DFT results

crystal  symmetry  system  functional  remark  result
Ti4Rb2O9  C2/m  -  r²SCAN  -  density 4.01 g/cm³; energy above competing phases -7 meV/atom; cohesive energy 6.16 eV/atom
RaCd15O16  Im-3m  -  HSE06  -  energy of formation -1.1 eV per atom
4H-SiC  P63mc  In-on-Si substitution  the study of a defect (r²SCAN, against HSE06's band edges)  -  defect's formation energy in mid-gap, under the growth that favours it 3.16 eV; defect's formation energy in mid-gap on its cheapest site, under the growth that favours it 3.16 eV
Mg8Cd8OSe8S7  Cm  -  HSEsol  -  volume 24 Å³ per atom
BiY2O2  I4/mmm  -  r²SCAN  -  net moment 0.0 μB per atom
CuScSi  P-62m  -  r²SCAN  -  volume 15 Å³ per atom
Be2Y2SiO7(111) surface  P-421m  -  r²SCAN  may be polar  surface energy 1.6 J/m²
Ni5InAl4  P4/mmm  (105) surface, no spin  r²SCAN  -  work function 4.8 eV
ScMoO4  Pbcn  -  r²SCAN  -  largest atomic moment 0.51 μB; magnetisation 0.00 T; lead of parallel spins over the best other order -3 meV per magnetic atom
ThMo2Ge2C  P4/mmm  -  r²SCAN  -  net moment 0.0 μB per atom
PdLaNaO3  C2/m  -  r²SCAN  -  volume 14 Å³ per atom
Al2ZnSe2S2  C2  -  HSE06  -  theoretical band gap 3.5 eV
Au3Nb  P4/mmm  -  r²SCAN  -  energy of formation -0.1 eV per atom
ZnRu4P2  Pnma  -  r²SCAN  -  density 9.47 g/cm³; energy above competing phases -10 meV/atom; cohesive energy 5.23 eV/atom; states at Fermi level 0.17 per eV per atom
Cu2BaTe2  Pnma  -  HSE06+D3  -  net moment 0.0 μB per atom
TaPb2TlO6  C2/m  -  HSE06  -  theoretical band gap 2.6 eV